formula, symmetry, experiment, functional, result
monoclinic LiMnO2 (lithium manganese oxide), "Cm, #8", "LiMnO2 (orthorhombic, Pmmn): density 4.2 g/cm³", r2SCAN+U+rVV10, density 3.93 g/cm^3; ΔE vs. competing phases 51 meV per atom
orthorhombic FeBeB (iron beryllium boride), "Pnma, #62", -, r²SCAN, density 5.56 g/cm^3; E_coh 5.14 eV/atom; DOS at the Fermi level 0.13 per eV per atom
CaMnTc2O6, R3, -, r2SCAN+U, density 5.62 g/cm^3; ΔE vs. competing phases 32 meV per atom
trigonal Cs2ThCl6 (cesium thorium chloride), "P-3m1, #164", -, r²SCAN, density 3.82 g/cm^3; ΔE vs. competing phases -98 meV per atom; E_coh 4.17 eV/atom